Calculated properties

Within r2SCAN+rVV10, KPrS₄Si (P2₁, monoclinic) (at 300 K) is found to have a median free path (heat carriers) of 15 nm, a median speed (heat carriers) of 2.0 km/s and a median lifetime (heat carriers) of 6.6 ps.
MgGaAlTe3Se (P1) (at 300 K) was studied in r2SCAN+rVV10, where its median free path (heat carriers) equals 91 nm, its median speed (heat carriers) equals 1.9 km/s and its median lifetime (heat carriers) equals 43 ps.
Within DFT (r2SCAN), LiBC (P63/mmc) (at 300 K) is found to have a median free path (heat carriers) of 42 nm, a median speed (heat carriers) of 9.5 km/s and a median lifetime (heat carriers) of 6.8 ps.
Within r2SCAN+rVV10, Ge₂Hg₃K₂S₈ (C2, monoclinic) (at 300 K) is found to have a median free path (heat carriers) of 21 nm, a median speed (heat carriers) of 1.4 km/s and a median lifetime (heat carriers) of 16 ps.